optB88-vdW//rev-vdW-DF2 predicts that AlCpCl adsorbed on Al/Rh-terminated RhAl(110) (remark: the same calculation in rev-vdW-DF2 missed its lab check; some starts fell apart, so it may be short-lived) has an E_f (vs. Al(s), CH4(g), HCl(g), H2(g)) of 2.18 eV. rev-vdW-DF2 gives incoming C atom adsorbed on Ru(0001) with 11.8 O per nm² already on the surface (1.02 nm² cell) (remark: this method missed its lab check on clean surfaces) a formation energy (reference species: CH4(g), H2(g)) of 2.78 eV and an adsorption energy difference from the bare surface (positive if weaker) of 1.67 eV. r2SCAN+rVV10//rev-vdW-DF2 predicts that incoming H atom adsorbed on Mo(110) with 5.3 Cl per nm² already on the surface (1.12 nm² cell) (remark: the same calculation in rev-vdW-DF2 missed its lab check on clean surfaces) has an energy of formation from H2(g) of -0.68 eV and an adsorption energy difference from the bare surface (positive if weaker) of 0.14 eV. rev-vdW-DF2 predicts that MoO2(HCl)(NH)Cl adsorbed on Mo/N-terminated β-Mo2N(001) (remark: this method missed its lab check; some starts fell apart, so it may be short-lived) has a ΔE_form, energy zero set by solid Mo and HCl, NH3, H2O and H2 gases of -4.94 eV. optB88-vdW//rev-vdW-DF2 gives Al(N(CH3)2)(hfac) adsorbed on Al-terminated θ-CuAl2(001) (hfac: hexafluoroacetylacetonate) (remark: the same calculation in rev-vdW-DF2 missed its lab check) a formation energy (against Al(s), CH4(g), NH3(g), H2O(g), HF(g) and H2(g)) of 6.16 eV. DFT (r2SCAN) gives H_i in a melt-quenched a-InGaZnO4 model, dT/dt = -3 K/ps during the quench (mean over sites, Fermi level at the conduction band minimum, against ½H2) (remark: a learned potential made the glass; not checked against measurements; some of its traps are shallow in r2SCAN, and may ionise in a larger cell) a formation energy of the defect in the -1 charge state of 1.05 eV. optB88-vdW//rev-vdW-DF2 predicts that CH3N(CH3)CH2CH2NCH3 on Ni/Si-terminated NiSi(111) (remark: the same calculation in rev-vdW-DF2 missed its lab check) has a reaction energy to form it from the gases CH4, NH3 and H2 of 2.92 eV. rev-vdW-DF2 predicts that Ta((CH3)3CNH)(NH2) adsorbed on N-terminated ε-TaN(10-11) (remark: this method missed its lab check) has an E_f (vs. Ta(s), CH4(g), NH3(g), H2(g)) of -0.09 eV. RPBE//rev-vdW-DF2 predicts that N(CH3)2 adsorbed on Si-terminated tetragonal MoSi2(112) precovered with 14.5 Si per nm² (1.65 nm² cell) (remark: the same calculation in rev-vdW-DF2 missed its lab check on clean surfaces; the surface itself rearranges; the search may have missed a lower arrangement of the layer) has a reaction energy to form it from the gases CH4, NH3 and H2 of 1.64 eV. rev-vdW-DF2 predicts that SiF2CH3(ads) on Ir(111) (remark: this method missed its lab check) has a formation energy referenced to gas-phase CH4, SiH4, HF and H2 of -3.72 eV. optB88-vdW//rev-vdW-DF2 predicts that SiHF(ads) on Rh(111) (remark: the same calculation in rev-vdW-DF2 missed its lab check) has a reaction energy to form it from the gases HF, SiH4 and H2 of -2.72 eV. optB88-vdW//rev-vdW-DF2 gives CHC(O)CF(O)O adsorbed on Cu(111) (remark: the same calculation in rev-vdW-DF2 missed its lab check) a formation energy referenced to gas-phase CH4, H2O, HF and H2 of 6.64 eV. DFT (r2SCAN) gives interstitial O near the interface of amorphous SiO2 on amorphous InGaZnO4 (1.6 Å into the amorphous SiO2 from interface 2, bonded to 2 O at charge +2, bonded to 2 Si at charge -2, Fermi level at the VBM of amorphous InGaZnO4, against O2 molecules) (remark: one site in one model; its depth differs with its charge; not checked against measurements) a formation energy, charge state +1 of 2.55 eV. HISS gives nitrogen incorporated in place of oxygen in an amorphous oxide of In, Ga and Zn in the atomic ratio 2:1:2 (at an O site originally bonded to Zn at 1.93 Å, Zn at 1.93 Å, In at 2.16 Å, In at 2.22 Å, Fermi level at the conduction band minimum, against ½N2 and ½O2) (remark: a learned potential made the glass; not checked against measurements, and a related check on crystals missed; a single hole may be bound too weakly; one site in one model) a formation energy of the defect in the 0 charge state of 5.17 eV. optB86b-vdW on r2SCAN geometries gives a neutral vacant carbon site (VC) in titanium carbide (TiC) in Fm-3m (remark: not checked against measurements) an E_f (diamond reference) of 0.86 eV. hybrid DFT (HSE06) gives H_i near the o-Hf0.5Zr0.5O2(100)/a-Al2O3 interface (2.5 Å into the amorphous Al2O3 from interface 2, bonded to 1 O at charge +1, bonded to 2 Al at charge -1, Fermi level at the VBM of orthorhombic Hf0.5Zr0.5O2, against H2 molecules) (remark: one site in one model; not checked against measurements) a formation energy, charge state +1 of -3.36 eV, a formation energy, charge state 0 of 2.71 eV and a formation energy, charge state -1 of 4.53 eV. rev-vdW-DF2 predicts that adsorbed SiH2 on the Si-terminated (011) surface of MnP-type RhSi (axis convention b < a < c) (remark: this method missed its lab check) has a formation energy (reference species: SiH4(g), H2(g)) of -0.95 eV. RPBE//rev-vdW-DF2 gives CHNH on Al/Ir-terminated IrAl(110) (remark: the same calculation in rev-vdW-DF2 missed its lab check) a reaction energy to form it from the gases CH4, NH3 and H2 of 1.85 eV. HISS predicts that an O vacancy near the interface of GeO2 on Ge(001) (0.1 Å into the amorphous GeO2 from interface 2, at a site bonded to 2 Ge, Fermi level at the VBM of Ge, against O2 molecules) (remark: one site in one model; not checked against measurements) has a formation energy, charge state 0 of 3.01 eV, a formation energy, charge state -1 of 5.30 eV and a formation energy, charge state -2 of 6.27 eV. rev-vdW-DF2 gives Sc(C2H5)I2 on Al/Sc-terminated Al3Sc(111) (remark: this method missed its lab check) an E_f (vs. Sc(s), CH4(g), HI(g), H2(g)) of -4.29 eV. HSE06 (relaxed in HSE06) gives fluorine incorporated in place of oxygen in an amorphous oxide of In, Ga and Zn in the atomic ratio 10:1:1 (at an O site originally bonded to In at 2.08 Å, Zn at 2.09 Å, In at 2.11 Å, In at 2.52 Å, Fermi level at the conduction band minimum, against ½F2 and ½O2) (remark: a learned potential made the glass; not checked against measurements; one site in one model; may include the glass's own relaxation; the ion has left its site, so it's more like an interstitial near a neutral vacancy) a formation energy of the defect in the -1 charge state of 0.40 eV. hybrid DFT (HSE06) predicts that self-trapped holes (a peroxide at charge +2) in amorphous In-Ga-Zn oxide (In:Ga:Zn = 1:1:2) (on atoms within a few Å of an O site at the top of the valence band, originally bonded to Zn at 1.88 Å, Zn at 1.90 Å, Zn at 1.91 Å, Fermi level at the conduction band minimum, against the perfect film) (remark: a learned potential made the glass; not checked against measurements, and a related check on crystals missed; a single hole may be bound too weakly; one site in one model) has a formation energy of the defect in the +1 charge state of 1.90 eV. DFT (r2SCAN) predicts that interstitial Cl in amorphous In-Ga oxide (In:Ga = 3:1) (at a site where it rests at charge -1 as a chloride ion, with Cl bonded to In at 2.47 Å, In at 2.64 Å, Ga at 2.69 Å, Fermi level at the conduction band minimum, against ½Cl2) (remark: a learned potential made the glass; not checked against measurements; one site in one model) has a formation energy of the defect in the -1 charge state of 0.37 eV. r2SCAN+rVV10//rev-vdW-DF2 predicts that Al(N(CH3)2)Cp adsorbed on Al-terminated RuAl(100) (remark: the same calculation in rev-vdW-DF2 missed its lab check) has an E_f (vs. Al(s), CH4(g), NH3(g), H2(g)) of 6.77 eV.